Computed values

crystal & system & method & remark & peak total electron-impact ionisation cross-section [Å²] & incident electron energy at maximum ionization cross section [eV] \\
\hline
gaseous SiH(OMe)2 & name: hydridodimethoxosilicon & binary-encounter-Bethe (BEB) theory on Hartree-Fock orbitals with an ωB97M-V threshold & not checked against measurements & 11.6 & 80 \\